{"compound": "Y₂(CO₃)₃ (yttrium carbonate)", "space_group": "I2₁3", "system": "Liᵢ", "method": "r2SCAN with HSE06 band edges", "remark": "further charges may be stable", "zero-phonon line for hole capture in charge state 0 [eV]": 5.88, "Franck–Condon relaxation energy on hole trapping by the 0 charge state [eV]": 2.68, "average phonon energy ⟨ħω⟩ for hole trapping at a defect of charge 0 [meV]": 98, "ΔE_b (classical, nonradiative hole capture, q = 0) [eV]": 0.95, "PL peak position for radiative hole capture by the 0 charge state [eV]": 3.20, "PL FWHM (300 K, hole capture, initial charge 0) [eV]": 1.23}